Simulation summary

HSE06 run on magnesium oxide (MgO), N on the O site complexed with Ga on the Mg site (NO–GaMg), charge +1, spin 1/2, about C2v symmetry, nucleus: Mg with 5 O at 2.08 to 2.11 Å and 1 N at 2.22 Å, 2.22 Å from the atom with the most spin (remark: the isotropic part lacks core polarization) finished: ²⁵Mg isotropic hyperfine coupling constant = 2.05 MHz, axial component b of the ²⁵Mg hyperfine tensor (A_∥ = A_iso + 2b) = -0.19 MHz